Simulation summary

Q: What does PBEsol give for Al segregated to the (213̄1) twin boundary of hcp Ru (one solute atom per 0.93 nm²) (remark: the same calculation in r2SCAN missed its lab check)?
A: The ΔE_seg for the most stable segregation site, bulk Ru substitutional reference (negative = attractive) is -0.65 eV.